Simulation summary

Within r²SCAN, rhombohedral Zn3InAlO6 in R3m, No. 160 (-2.4% uniaxial strain along [1-100]) is found to have an energy relative to the unstrained cell of 3.328 meV/atom and a uniaxial stress, positive in tension of -3.698 GPa.
orthorhombic AgCuAu2Sn2 in Immm, No. 71 (-1% biaxial strain in the (010) plane) was studied in GGA-PBE (remark: doubtful), where its energy relative to the unstrained cell equals 1.381 meV/atom.